Computed values

When the 180° domain wall on (010) in polar orthorhombic (Pca21) ZrO₂ (with the tetragonal pattern kept and the polar layers shifted by half a cell, at -3% biaxial strain across the polar axis) is calculated with r2SCAN+rVV10, the ⟨d(Zr)⟩ in the domain interior is 2.135 Å, the mean bond length of Zr at the wall is 2.168 Å and the avg. Zr bond length, DW migration TS is 2.212 Å.